Relaxed structures from a DFT study of these cases:
- a regular Si-Si bond with added N near the interface of Si4O5N2 on Si(001)
- a regular Si-Si bond near the interface of Si4O5N2 on Si(001)

They can include metastable forms and reference structures, such as a clean host or a free molecule. Learned potentials proposed many of the starting structures, and made any amorphous part.

A periodic cell (H6N23O54Si154, charge +1), relaxed in r2SCAN:
237
Lattice="11.5491 0 0 0 11.5491 0 -0.5436 -0.5228 28.8671" pbc="T T T"
O 3.275 0.111 0.137
O 7.648 3.578 0.096
Si 4.92 0.021 0.224
O 10.946 7.272 0.197
O 0.409 11.497 0.19
Si 10.319 11.439 0.435
N 5.585 1.809 0.494
Si 9.211 3.77 0.6
O 5.175 6.114 0.731
Si 4.635 7.651 0.674
Si 1.902 3.682 0.755
Si 9.502 7.5 1.022
Si 2.315 7.687 0.996
Si 1.856 11.517 1.002
Si 4.61 3.137 1.229
O 5.622 8.447 1.686
Si 9.708 1.808 1.841
Si 9.612 9.648 1.936
Si 5.4 5.228 2.1
Si 1.725 5.678 2.059
Si 5.567 10.101 2.074
Si 9.355 5.539 2.191
Si 1.796 1.914 2.27
Si 1.859 9.582 2.269
Si 5.866 1.192 2.402
Si 7.635 9.812 3.288
Si 7.835 1.895 3.4
Si 7.385 5.65 3.414
Si 11.353 5.652 3.448
Si 11.393 1.904 3.52
Si 3.809 2.008 3.475
Si 3.595 5.704 3.532
Si 11.403 9.568 3.474
Si 3.758 9.789 3.574
Si 7.491 7.736 4.617
Si 11.4 -0.052 4.832
Si 7.675 0.014 4.834
Si 7.57 3.788 4.828
Si 11.366 7.615 4.788
Si 3.735 7.729 4.784
Si 3.705 0.089 4.929
Si 3.708 3.844 4.933
Si 11.398 3.805 4.89
Si 9.405 7.645 6.092
Si 1.775 7.658 6.13
Si 5.657 7.672 6.129
Si 1.752 0.009 6.217
Si 5.694 -0.001 6.167
Si 9.526 -0.045 6.243
Si 5.662 3.77 6.229
Si 9.469 3.808 6.235
Si 1.767 3.775 6.257
Si 1.786 5.749 7.55
Si 5.667 5.743 7.527
Si 9.452 5.759 7.546
Si 9.46 9.543 7.528
Si 1.761 9.58 7.502
Si 5.629 9.589 7.507
Si 1.751 1.868 7.62
Si 5.645 1.853 7.588
Si 9.484 1.87 7.598
Si 3.704 1.825 8.924
Si 7.551 1.834 8.947
Si -0.154 5.738 8.913
Si 3.725 5.72 8.905
Si 7.55 5.724 8.934
Si -0.15 9.564 8.884
Si 3.68 9.569 8.858
Si 7.539 9.572 8.898
Si -0.155 1.85 8.972
Si -0.154 -0.098 10.313
Si 3.677 -0.103 10.28
Si 7.533 -0.091 10.319
Si -0.15 3.784 10.281
Si 3.704 3.755 10.252
Si 7.533 3.765 10.263
Si -0.135 7.672 10.272
Si 3.685 7.67 10.251
Si 7.536 7.663 10.274
Si 1.789 3.72 11.632
Si 5.613 3.748 11.626
Si 9.453 3.71 11.601
Si 5.598 7.715 11.616
Si 9.479 7.673 11.611
Si 1.782 -0.122 11.687
Si 5.576 -0.108 11.664
Si 9.468 -0.103 11.677
Si 1.775 7.617 11.659
Si 9.489 5.674 12.83
Si 5.547 5.747 12.856
Si 5.572 1.811 13.012
Si 9.452 1.815 13.043
Si 1.77 5.639 12.968
Si 1.756 1.804 13.054
Si 1.819 9.51 13.085
Si 9.456 9.543 13.072
Si 5.622 9.571 13.116
Si 7.527 5.809 14.048
Si -0.211 5.474 14.242
Si 3.704 5.707 14.322
Si -0.18 1.735 14.434
Si 3.682 1.847 14.435
Si 7.488 1.758 14.376
Si -0.144 9.449 14.393
Si 3.722 9.489 14.536
Si 7.562 9.652 14.516
Si 7.331 3.885 15.29
Si -0.13 7.394 15.528
Si 7.526 7.575 15.6
Si -0.196 -0.219 15.81
Si 3.731 -0.072 15.815
Si -0.265 3.636 15.824
Si 3.62 3.832 15.754
Si 3.733 7.5 15.891
Si 7.612 0.007 16.054
Si 9.067 3.863 16.752
Si 5.633 4.446 16.825
Si 9.482 7.101 16.78
Si 1.674 6.885 16.927
Si 1.739 0.185 17.022
Si 5.777 6.804 16.956
H 1.719 1.682 17.052
Si 1.699 4.38 17.061
Si 5.569 -0.041 17.316
N 9.298 5.437 17.399
Si 9.656 -0.055 17.482
O 8.31 2.768 17.795
O 1.324 7.811 18.243
O 5.35 10.101 18.203
N 5.642 1.332 18.446
O 6.054 3.935 18.368
N 9.747 7.633 18.429
O 10.233 1.097 18.531
O 1.963 3.706 18.545
O 6.279 6.966 18.515
O 9.405 10.23 18.477
Si 6.912 2.573 18.628
Si 9.698 5.999 18.942
Si 1.834 -0.071 19.356
Si 9.345 8.927 19.442
O 11.126 5.436 19.464
O 3.383 8.646 19.529
Si 4.402 9.914 19.537
N 3.549 -0.121 19.618
Si 1.778 8.351 19.689
Si 4.53 1.302 19.806
N 1.035 1.468 19.945
Si 7.129 7.009 19.896
Si 10.861 1.299 20.032
Si 1.906 3.023 20.02
N 1.165 9.973 20.045
O 7.424 2.215 20.116
N 8.476 5.864 20.108
N 7.776 8.613 20.066
N 3.464 2.508 20.567
O 1.326 7.087 20.701
Si 0.43 5.673 20.83
O 10.346 9.01 20.771
O 5.356 9.651 20.811
O 10.591 -0.024 20.914
O 10.144 2.474 20.894
H 6.13 6.756 20.937
O 7.512 11.152 20.933
O 1.317 4.272 20.975
Si 6.947 9.649 21.13
Si -0.12 10.172 21.172
Si 7.029 1.121 21.276
N 5.344 1.158 21.375
Si 9 5.55 21.706
N 10.725 5.771 22.049
H 2.883 0.496 22.089
Si 3.834 1.612 22.074
O 8.603 4.073 22.221
Si 9.255 2.602 22.266
O 7.998 1.59 22.484
O 8.089 6.58 22.549
O 7.136 9.086 22.657
O 0.529 10.33 22.66
Si 7.147 7.61 23.325
O 5.606 7.056 23.423
O 3.802 2.086 23.648
O 10.205 2.365 23.552
H 1.246 4.605 23.739
Si 10.893 5.986 23.755
O 10.745 7.563 24.14
Si 1.007 10.791 24.16
O 2.505 -0.138 24.389
N 0.781 5.26 24.354
O 3.207 7.763 24.365
O 9.574 5.358 24.501
H 7.017 4.148 24.59
O 0.054 0.443 24.67
Si 4.696 7.223 24.752
Si 3.551 1.008 24.881
Si 10.483 1.57 24.926
N 7.781 7.56 24.922
N 0.886 9.329 25.048
O 4.981 0.292 25.176
Si 10.907 8.64 25.338
N 7.107 4.72 25.421
Si 8.342 5.93 25.393
O 9.804 9.81 25.409
O 9.181 0.821 25.537
Si 2.161 8.3 25.506
O 4.635 5.811 25.61
N 5.348 8.487 25.728
N 7.283 10.414 25.878
O 10.985 2.663 26.006
Si 1.268 5.38 26.001
Si 7.024 8.699 25.971
O 3.083 1.804 26.232
O 1.736 6.91 26.237
Si 8.893 10.914 26.178
Si 5.959 -0.169 26.388
O 2.401 4.305 26.469
Si 5.751 4.935 26.454
O 2.907 9.234 26.585
O 10.902 7.889 26.77
N -0.107 5.157 27.028
N 8.857 6.16 26.994
O 6.578 1.162 27.111
Si 3.314 3.152 27.15
Si 4.424 9.015 27.051
N 5.039 3.472 27.179
Si 10.895 3.553 27.342
Si 10.449 6.492 27.458
O 7.347 8.33 27.529
N 5.024 10.542 27.586
O 6.341 5.861 27.656
O 9.168 10.955 27.791
Si 7.627 6.79 28.012
Si 5.994 2.295 28.09
O 9.442 3.502 28.053
O 4.378 7.822 28.121
O 0.307 2.85 28.435
H 1.263 7.341 28.493
N 2.911 2.978 28.853

A periodic cell (H6N23O54Si154, charge +1), relaxed in r2SCAN:
237
Lattice="11.5491 0 0 0 11.5491 0 -0.5436 -0.5228 28.8671" pbc="T T T"
O 3.089 11.391 0.04
O 10.91 7.297 0.131
O 0.306 11.383 0.343
Si 9.293 3.849 0.532
Si 10.208 11.43 0.527
Si 5.2 3.336 0.627
Si 2.225 3.678 0.623
Si 4.665 7.925 0.643
N 5.129 1.567 0.929
Si 9.459 7.458 0.961
Si 2.363 7.662 1.019
O 5.531 6.605 1.086
Si 1.764 11.423 1.102
O 5.334 9.323 1.204
Si 9.56 1.809 1.829
Si 1.821 5.597 2.02
Si 9.54 9.561 1.983
Si 1.924 1.895 2.22
Si 5.52 5.313 2.155
Si 9.368 5.523 2.197
Si 1.863 9.487 2.376
Si 5.574 0.981 2.555
Si 5.585 10.077 2.651
Si 7.671 1.675 3.387
Si 11.405 1.877 3.397
Si 11.405 5.577 3.405
Si 3.639 5.529 3.544
Si 7.455 5.517 3.511
Si 7.676 9.534 3.516
Si 11.364 9.471 3.508
Si 3.694 1.703 3.761
Si 3.665 9.534 3.853
Si 7.545 3.592 4.835
Si 7.53 7.521 4.8
Si 11.371 7.504 4.811
Si 11.379 11.458 4.79
Si 11.404 3.717 4.853
Si 3.697 7.467 4.933
Si 7.649 11.411 4.919
Si 3.71 3.682 4.987
Si 3.607 11.416 5.174
Si 9.472 3.683 6.215
Si 1.724 7.511 6.223
Si 5.647 7.527 6.237
Si 9.453 7.505 6.188
Si 1.742 3.686 6.274
Si 5.664 3.661 6.272
Si 1.628 11.42 6.329
Si 5.673 11.406 6.274
Si 9.535 11.423 6.267
Si 5.638 1.753 7.636
Si 9.49 1.782 7.623
Si 1.742 5.618 7.624
Si 5.658 5.61 7.607
Si 9.457 5.61 7.59
Si 1.7 9.448 7.579
Si 5.626 9.46 7.593
Si 9.477 9.451 7.559
Si 1.718 1.784 7.653
Si 3.683 1.744 8.948
Si 3.65 9.483 8.898
Si 7.555 9.479 8.938
Si -0.169 1.774 9.018
Si 7.555 1.754 8.973
Si 3.701 5.623 8.952
Si 7.556 5.623 8.981
Si 11.37 5.618 8.986
Si 11.37 9.458 8.963
Si -0.163 -0.174 10.35
Si 3.661 -0.177 10.304
Si 7.535 -0.167 10.341
Si -0.166 3.688 10.346
Si 3.688 3.667 10.287
Si 7.532 3.675 10.303
Si -0.164 7.57 10.326
Si 3.665 7.588 10.283
Si 7.545 7.576 10.308
Si 9.438 3.64 11.649
Si 5.604 3.682 11.647
Si 5.59 7.659 11.627
Si 1.774 -0.176 11.714
Si 5.57 -0.163 11.674
Si 9.461 -0.159 11.706
Si 1.782 3.651 11.669
Si 1.76 7.554 11.69
Si 9.466 7.603 11.663
Si 9.477 5.61 12.865
Si 5.538 5.694 12.859
Si 5.565 1.755 13.028
Si 1.763 5.581 12.986
Si 1.752 1.75 13.083
Si 9.444 1.756 13.077
Si 1.812 9.462 13.102
Si 5.619 9.526 13.123
Si 9.45 9.495 13.097
Si 7.511 5.775 14.055
Si -0.213 5.436 14.258
Si 3.699 5.673 14.322
Si 7.477 1.724 14.393
Si -0.148 9.426 14.409
Si -0.182 1.708 14.453
Si 3.68 1.813 14.451
Si 3.719 9.464 14.541
Si 7.554 9.633 14.526
Si 7.314 3.858 15.292
Si -0.128 7.368 15.523
Si 7.516 7.557 15.59
Si -0.183 -0.234 15.818
Si 3.741 -0.097 15.829
Si -0.272 3.614 15.84
Si 3.608 3.809 15.756
Si 3.728 7.479 15.876
Si 7.62 -0.008 16.066
Si 9.058 3.863 16.744
Si 5.613 4.452 16.807
Si 9.478 7.096 16.757
Si 5.765 6.804 16.942
Si 1.677 6.886 16.923
Si 1.749 0.187 17.025
H 1.735 1.686 17.031
Si 1.69 4.383 17.054
Si 5.584 -0.035 17.321
N 9.278 5.44 17.387
Si 9.677 -0.028 17.472
O 8.299 2.776 17.789
O 1.361 7.858 18.218
O 5.362 10.12 18.22
N 5.652 1.354 18.436
O 6.032 3.969 18.356
N 9.765 7.643 18.398
O 10.233 1.138 18.52
O 1.959 3.722 18.538
O 6.254 6.991 18.5
O 9.468 10.247 18.458
Si 6.897 2.618 18.615
Si 9.691 6.014 18.921
Si 1.837 -0.042 19.355
O 11.125 5.444 19.424
Si 9.376 8.942 19.405
N 3.553 -0.093 19.618
O 3.404 8.677 19.563
Si 4.418 9.948 19.556
Si 1.795 8.386 19.676
Si 4.532 1.332 19.785
N 1.031 1.496 19.948
Si 7.122 7.07 19.866
Si 10.852 1.335 20.025
Si 1.902 3.05 20.012
N 7.786 8.674 19.994
N 1.171 10.001 20.037
O 7.394 2.347 20.122
N 8.465 5.923 20.087
N 3.469 2.546 20.541
O 1.343 7.11 20.663
O 7.534 -0.277 20.779
Si 0.433 5.71 20.783
O 10.357 9.028 20.75
O 5.401 9.713 20.82
O 10.573 0.001 20.885
O 10.138 2.511 20.895
H 6.14 6.837 20.924
O 1.308 4.304 20.961
Si 7.009 9.764 21.044
Si -0.125 10.207 21.15
Si 7.029 1.204 21.235
N 5.348 1.191 21.354
Si 8.998 5.644 21.686
Si 3.847 1.663 22.044
N 10.725 5.883 21.98
H 2.889 0.555 22.077
O 8.604 4.166 22.21
Si 9.235 2.682 22.255
O 7.986 1.655 22.46
O 8.11 6.706 22.526
O 7.34 9.303 22.579
O 0.52 10.41 22.636
O 5.651 7.449 23.27
Si 7.241 7.838 23.258
O 3.847 2.154 23.608
O 10.149 2.475 23.567
H 1.222 4.75 23.655
Si 10.936 6.19 23.656
O 10.762 7.77 24.03
Si 0.98 10.919 24.121
H 7.079 4.448 24.248
N 0.837 5.49 24.228
O 3.205 8.107 24.227
O 2.484 -0.027 24.344
O 9.654 5.546 24.431
O 0.028 0.572 24.617
Si 4.697 7.551 24.565
Si 3.563 1.085 24.832
Si 10.472 1.695 24.936
N 7.836 7.77 24.869
N 7.118 4.994 25.099
N 0.854 9.498 25.059
O 4.953 0.32 25.184
O 4.603 6.086 25.287
Si 8.394 6.116 25.268
Si 10.891 8.769 25.307
Si 2.166 8.5 25.432
O 9.787 9.937 25.442
O 9.206 0.952 25.63
N 5.371 8.683 25.68
Si 1.323 5.564 25.872
N 7.281 10.571 25.948
O 11.005 2.799 25.979
Si 7.049 8.85 25.955
Si 5.736 5.209 26.069
O 1.799 7.085 26.13
O 3.111 1.905 26.171
O 2.453 4.452 26.21
Si 8.9 11.036 26.242
Si 5.941 -0.027 26.423
O 2.924 9.397 26.534
N 5.1 3.729 26.65
O 10.892 7.929 26.686
Si 3.414 3.356 26.898
N 8.865 6.194 26.902
N 0.017 5.275 26.972
Si 4.412 9.081 27.02
O 6.436 1.339 27.14
Si -0.379 3.639 27.338
O 6.288 6.015 27.383
Si 10.461 6.528 27.39
O 7.378 8.4 27.491
N 4.97 10.637 27.631
Si 6.107 2.817 27.762
Si 7.608 6.82 27.898
O 4.317 7.763 27.944
O 9.152 11.008 27.851
O 0.745 2.854 28.193
O 7.481 3.423 28.355
O 9.934 3.636 28.35
H 1.283 7.347 28.527
N 3.202 3.23 28.635
Si 4.046 -0.172 28.801

A periodic cell (H6N23O54Si154, charge -1), relaxed in r2SCAN:
237
Lattice="11.5491 0 0 0 11.5491 0 -0.5436 -0.5228 28.8671" pbc="T T T"
O 10.89 7.288 0.157
Si 4.733 2.551 0.27
O 3.262 11.227 0.289
O 0.379 11.366 0.316
Si 4.875 0.137 0.53
Si 9.139 3.793 0.468
Si 10.286 11.419 0.521
Si 2.083 3.621 0.665
Si 4.678 7.445 0.698
O 5.227 5.89 0.753
Si 9.447 7.448 1.011
Si 2.358 7.55 1.048
Si 1.843 11.335 1.118
N 5.325 3.297 1.749
Si 9.624 1.82 1.821
O 5.644 8.186 1.77
Si 9.544 9.581 1.977
Si 5.442 4.981 2.135
Si 1.813 5.531 2.083
Si 1.97 1.825 2.229
Si 9.364 5.468 2.162
Si 5.538 9.83 2.162
Si 1.839 9.408 2.373
Si 5.751 1.71 2.463
Si 11.457 1.872 3.389
Si 7.411 5.539 3.428
Si 11.384 5.539 3.411
Si 7.582 9.682 3.369
Si 7.813 1.794 3.477
Si 11.355 9.438 3.505
Si 3.65 5.518 3.567
Si 3.774 1.701 3.725
Si 3.744 9.564 3.691
Si 7.499 7.601 4.667
Si 11.351 7.483 4.803
Si 11.398 11.446 4.764
Si 7.625 3.696 4.873
Si 11.419 3.7 4.87
Si 3.729 7.519 4.855
Si 7.646 11.46 4.869
Si 3.709 3.665 4.989
Si 3.671 11.392 5.076
Si 9.408 7.532 6.128
Si 5.688 3.672 6.249
Si 1.753 7.527 6.164
Si 5.663 7.548 6.178
Si 5.694 11.414 6.235
Si 9.536 11.427 6.218
Si 1.762 3.689 6.281
Si 9.511 3.734 6.258
Si 1.689 11.419 6.255
Si 1.72 9.46 7.532
Si 9.481 9.465 7.524
Si 1.738 1.766 7.623
Si 5.652 1.756 7.606
Si 9.497 1.784 7.597
Si 1.766 5.645 7.594
Si 5.676 5.631 7.566
Si 9.475 5.667 7.589
Si 5.648 9.469 7.556
Si 3.699 1.749 8.923
Si 3.722 5.641 8.924
Si -0.164 9.472 8.922
Si 3.668 9.488 8.862
Si 7.566 9.485 8.915
Si -0.155 1.77 8.985
Si 7.564 1.753 8.952
Si 7.562 5.637 8.961
Si -0.154 5.665 8.966
Si -0.154 -0.17 10.327
Si 3.674 -0.175 10.279
Si 7.544 -0.165 10.325
Si -0.152 3.703 10.3
Si 3.7 3.678 10.259
Si 7.541 3.682 10.277
Si -0.14 7.6 10.314
Si 3.68 7.602 10.261
Si 7.556 7.586 10.292
Si 9.454 3.648 11.617
Si 1.79 3.663 11.64
Si 5.613 3.686 11.626
Si 9.481 7.612 11.644
Si 5.602 7.667 11.613
Si 1.784 -0.173 11.693
Si 5.578 -0.163 11.658
Si 9.472 -0.158 11.689
Si 1.778 7.57 11.678
Si 9.491 5.615 12.843
Si 5.547 5.697 12.844
Si 5.571 1.758 13.011
Si 1.772 5.589 12.967
Si 1.759 1.758 13.058
Si 9.454 1.764 13.053
Si 1.82 9.471 13.096
Si 5.627 9.528 13.114
Si 9.46 9.498 13.085
Si 7.524 5.776 14.037
Si -0.203 5.443 14.245
Si 3.707 5.673 14.311
Si -0.176 1.713 14.436
Si 7.487 1.725 14.375
Si 3.684 1.815 14.435
Si -0.142 9.428 14.407
Si 3.726 9.465 14.533
Si 7.565 9.629 14.516
Si 7.327 3.859 15.276
Si -0.126 7.367 15.525
Si 7.527 7.551 15.584
Si 3.617 3.808 15.75
Si -0.186 -0.226 15.814
Si 3.738 -0.096 15.817
Si -0.261 3.618 15.826
Si 3.733 7.477 15.869
Si 7.625 -0.012 16.054
Si 9.068 3.859 16.732
Si 5.627 4.447 16.796
Si 9.481 7.083 16.764
Si 5.772 6.8 16.934
Si 1.683 6.882 16.92
Si 1.747 0.184 17.021
H 1.739 1.683 17.04
Si 1.699 4.378 17.054
Si 5.583 -0.042 17.3
N 9.273 5.428 17.398
Si 9.675 -0.033 17.481
O 8.309 2.759 17.767
O 1.364 7.846 18.221
O 5.363 10.113 18.206
O 6.053 3.96 18.345
N 5.652 1.353 18.407
N 9.754 7.63 18.406
O 1.958 3.72 18.544
O 6.254 6.987 18.496
O 9.464 10.232 18.454
O 10.225 1.117 18.551
Si 6.909 2.601 18.595
Si 9.67 6.003 18.937
Si 1.832 -0.051 19.353
O 11.102 5.435 19.447
Si 9.366 8.932 19.41
Si 4.418 9.944 19.543
N 3.552 -0.099 19.592
O 3.404 8.67 19.559
Si 1.794 8.374 19.68
Si 4.533 1.329 19.759
Si 7.105 7.066 19.875
N 1.031 1.488 19.953
Si 1.901 3.044 20.02
N 7.778 8.665 20.002
N 1.171 9.99 20.04
Si 10.855 1.319 20.054
O 7.417 2.312 20.095
N 8.441 5.917 20.103
N 3.472 2.532 20.537
O 1.329 7.102 20.667
O 10.353 9.015 20.746
O 7.554 -0.303 20.796
Si 0.408 5.706 20.808
O 5.398 9.714 20.808
O 10.597 -0.014 20.923
O 10.144 2.495 20.924
H 6.104 6.846 20.918
O 1.291 4.296 20.966
Si 7.003 9.747 21.063
Si 7.045 1.185 21.222
Si -0.118 10.175 21.171
N 5.363 1.167 21.307
Si 8.96 5.651 21.715
H 2.896 0.514 22.034
Si 3.868 1.61 22.028
N 10.691 5.899 21.997
O 8.592 4.156 22.211
Si 9.236 2.679 22.284
O 7.984 1.649 22.454
O 8.033 6.698 22.533
O 7.306 9.279 22.594
O 0.524 10.306 22.657
Si 7.188 7.83 23.317
O 5.594 7.481 23.375
O 3.932 2.046 23.589
O 10.142 2.486 23.599
H 1.08 4.679 23.735
Si 10.887 6.209 23.683
O 10.75 7.787 24.053
Si 0.993 10.861 24.135
O 2.503 -0.1 24.288
H 7.036 4.387 24.34
N 0.773 5.494 24.251
O 9.585 5.566 24.427
O 3.192 8.119 24.362
O 0.043 0.547 24.544
Si 4.676 7.559 24.713
Si 3.57 1.006 24.831
Si 10.504 1.662 24.946
N 7.796 7.756 24.913
N 0.863 9.491 25.143
N 7.072 4.966 25.167
O 4.897 0.223 25.304
Si 8.338 6.103 25.317
Si 10.886 8.769 25.348
O 4.576 6.07 25.38
O 9.784 9.934 25.441
O 9.232 0.927 25.618
Si 2.167 8.495 25.583
Si 1.235 5.544 25.908
N 5.344 8.649 25.856
O 3.001 1.924 26.026
O -0.441 2.726 25.998
Si 7.029 8.833 26.038
N 7.276 10.536 25.974
O 2.382 4.451 26.172
Si 5.693 5.164 26.162
O 1.725 7.056 26.19
Si 8.886 11.025 26.256
Si 5.921 -0.096 26.549
N 5.011 3.693 26.706
O 10.854 7.915 26.713
O 2.927 9.326 26.725
Si 3.304 3.317 26.845
N 8.826 6.189 26.935
O 6.576 1.325 27.004
N -0.086 5.226 26.987
Si 4.437 9.105 27.255
Si 10.966 3.605 27.352
O 6.267 6.005 27.441
Si 10.415 6.52 27.422
O 7.413 8.386 27.558
Si 5.915 2.612 27.769
N 5.077 10.614 27.838
O 9.193 11.009 27.852
O 9.483 3.537 27.982
Si 7.588 6.803 27.962
O 4.384 7.807 28.221
O 0.288 2.907 28.511
N 2.92 3.043 28.494
H 1.277 7.201 28.553
O 7.091 3.302 28.671

A periodic cell (H6N23O54Si154, charge -1), relaxed in r2SCAN:
237
Lattice="11.5491 0 0 0 11.5491 0 -0.5436 -0.5228 28.8671" pbc="T T T"
O 10.884 7.317 0.145
Si 9.137 3.992 0.258
O 0.46 11.23 0.289
O 3.349 11.293 0.355
O 5.184 6.058 0.559
Si 4.59 7.564 0.633
Si 4.995 11.286 0.647
Si 10.365 11.281 0.552
Si 2.211 3.569 0.656
N 8.886 2.479 0.78
Si 5.248 3.307 0.769
Si 9.439 7.41 1.002
Si 2.292 7.578 1.02
Si 1.884 11.313 1.136
O 5.573 8.083 1.824
Si 9.518 1.493 1.93
Si 5.496 5.245 1.999
Si 1.819 5.516 2.034
Si 9.569 9.492 1.984
Si 5.545 1.49 2.124
Si 9.386 5.435 2.12
Si 1.84 1.81 2.22
Si 5.578 9.667 2.297
Si 1.852 9.396 2.41
Si 7.592 1.564 3.376
Si 11.365 1.812 3.43
Si 7.434 5.537 3.375
Si 11.388 5.515 3.381
Si 7.642 9.6 3.428
Si 3.684 5.549 3.495
Si 11.36 9.409 3.53
Si 3.723 1.713 3.594
Si 3.729 9.542 3.752
Si 7.522 3.58 4.72
Si 7.519 7.535 4.695
Si 11.399 3.675 4.848
Si 11.365 7.44 4.802
Si 11.374 11.407 4.798
Si 3.721 3.664 4.899
Si 3.725 7.486 4.881
Si 7.54 11.379 4.925
Si 3.653 11.439 5.041
Si 9.422 7.491 6.136
Si 5.666 3.635 6.204
Si 1.764 3.671 6.225
Si 9.433 3.669 6.156
Si 1.748 7.496 6.179
Si 5.663 7.506 6.19
Si 9.487 11.398 6.214
Si 1.68 11.401 6.254
Si 5.624 11.358 6.283
Si 9.433 5.592 7.541
Si 1.722 9.439 7.532
Si 9.458 9.435 7.519
Si 5.63 1.737 7.6
Si 1.734 1.761 7.6
Si 9.465 1.764 7.57
Si 1.765 5.602 7.582
Si 5.659 5.581 7.556
Si 5.605 9.416 7.585
Si 3.682 1.732 8.922
Si 7.545 1.736 8.943
Si 3.711 5.606 8.924
Si 11.368 5.607 8.925
Si 3.642 9.447 8.893
Si 7.545 9.459 8.915
Si 11.371 9.454 8.906
Si 11.377 1.758 8.954
Si 7.546 5.602 8.951
Si -0.166 -0.183 10.307
Si 7.53 -0.183 10.319
Si -0.166 3.674 10.293
Si 3.688 3.652 10.267
Si 7.529 3.658 10.278
Si -0.163 7.561 10.277
Si 3.66 7.56 10.276
Si 7.538 7.556 10.286
Si 3.662 11.356 10.281
Si 1.775 3.642 11.639
Si 9.444 3.628 11.617
Si 5.604 3.667 11.631
Si 5.589 7.642 11.617
Si 9.47 7.59 11.631
Si 1.768 -0.188 11.687
Si 5.569 -0.177 11.66
Si 9.463 -0.171 11.679
Si 1.748 7.536 11.67
Si 9.485 5.598 12.842
Si 5.541 5.678 12.852
Si 5.566 1.742 13.018
Si 1.754 5.567 12.972
Si 1.747 1.741 13.06
Si 9.447 1.746 13.055
Si 1.804 9.449 13.084
Si 5.619 9.512 13.114
Si 9.453 9.483 13.076
Si 7.52 5.765 14.042
Si -0.215 5.427 14.255
Si 3.695 5.662 14.311
Si -0.183 1.703 14.442
Si 7.483 1.716 14.382
Si 3.675 1.804 14.437
Si -0.152 9.415 14.405
Si 3.714 9.454 14.529
Si 7.56 9.62 14.517
Si 7.329 3.851 15.286
Si -0.127 7.356 15.529
Si 7.531 7.543 15.587
Si -0.186 -0.236 15.815
Si 3.734 -0.104 15.82
Si -0.268 3.606 15.841
Si 3.607 3.8 15.751
Si 3.732 7.468 15.871
Si 7.622 -0.016 16.064
Si 9.062 3.857 16.753
Si 5.618 4.447 16.793
Si 9.485 7.079 16.776
Si 5.777 6.799 16.943
Si 1.683 6.877 16.928
Si 1.745 0.18 17.028
H 1.732 1.679 17.035
Si 1.697 4.37 17.067
Si 5.577 -0.036 17.315
N 9.277 5.426 17.418
Si 9.681 -0.029 17.484
O 8.295 2.76 17.785
O 1.373 7.849 18.226
O 5.353 10.117 18.214
O 6.033 3.965 18.344
N 5.643 1.352 18.433
N 9.769 7.634 18.413
O 10.23 1.129 18.547
O 6.274 6.981 18.502
O 9.488 10.237 18.461
Si 6.891 2.611 18.61
O 1.969 3.716 18.556
Si 9.685 6.009 18.954
Si 1.832 -0.045 19.363
Si 9.385 8.938 19.418
O 11.117 5.443 19.465
N 3.549 -0.095 19.617
O 3.409 8.675 19.573
Si 4.419 9.95 19.558
Si 1.799 8.381 19.686
Si 4.528 1.33 19.795
Si 7.123 7.08 19.884
N 1.031 1.495 19.961
Si 1.908 3.048 20.037
N 7.79 8.684 19.996
N 1.172 9.995 20.043
Si 10.852 1.33 20.055
O 7.386 2.355 20.118
N 8.467 5.94 20.127
N 3.474 2.537 20.569
O 1.345 7.109 20.675
O 7.551 -0.267 20.765
Si 0.426 5.713 20.825
O 10.366 9.024 20.762
O 5.412 9.724 20.813
O 10.59 -0.007 20.915
O 10.133 2.505 20.92
H 6.123 6.862 20.929
O 1.306 4.303 20.979
Si 7.02 9.777 21.049
Si 7.036 1.207 21.232
Si -0.11 10.195 21.18
N 5.357 1.168 21.344
Si 8.991 5.68 21.742
N 10.728 5.908 22.027
H 2.892 0.542 22.085
Si 3.872 1.63 22.077
O 8.604 4.184 22.223
Si 9.229 2.698 22.284
O 7.976 1.669 22.46
O 8.075 6.748 22.545
O 7.351 9.336 22.581
O 0.554 10.374 22.655
O 5.633 7.547 23.342
Si 7.229 7.891 23.313
O 3.945 2.078 23.639
O 10.123 2.492 23.598
H 1.19 4.75 23.747
Si 10.943 6.228 23.715
O 10.789 7.813 24.066
Si 1.007 10.927 24.142
O 2.513 -0.031 24.349
H 7.066 4.434 24.317
N 0.86 5.545 24.279
O 3.224 8.219 24.312
O 9.62 5.601 24.437
O 0.047 0.6 24.551
Si 4.698 7.623 24.665
Si 3.576 1.072 24.913
N 7.829 7.834 24.909
Si 10.518 1.72 24.964
N 7.063 5.056 25.112
N 0.869 9.547 25.13
O 4.551 6.124 25.305
Si 8.356 6.161 25.3
Si 10.898 8.817 25.349
O 4.904 0.295 25.411
O 9.788 9.981 25.43
Si 2.202 8.587 25.54
O 9.289 0.986 25.721
N 5.378 8.707 25.817
O -0.408 2.844 25.926
Si 1.349 5.629 25.939
Si 7.063 8.915 26.042
N 7.295 10.639 26.04
O 3.006 1.988 26.115
Si 5.682 5.243 26.11
O 1.837 7.148 26.191
Si 8.932 11.063 26.313
O 2.434 4.509 26.366
Si 5.946 0.009 26.65
N 5.031 3.771 26.716
O 10.885 7.973 26.72
O 2.962 9.465 26.651
N 8.846 6.243 26.913
Si 3.375 3.337 26.983
N 0.008 5.342 26.967
O 6.475 1.436 27.191
Si 4.458 9.188 27.176
Si -0.379 3.698 27.3
O 6.232 6.2 27.312
Si 10.438 6.565 27.408
O 7.459 8.457 27.556
Si 6.085 2.896 27.822
Si 7.591 6.855 27.924
N 5.12 10.62 27.885
O 9.268 10.936 27.891
O 9.813 3.746 28.102
O 7.34 3.863 28.123
O 0.671 2.923 28.244
O 4.358 7.978 28.231
H 1.201 7.309 28.544
N 3.197 3 28.702
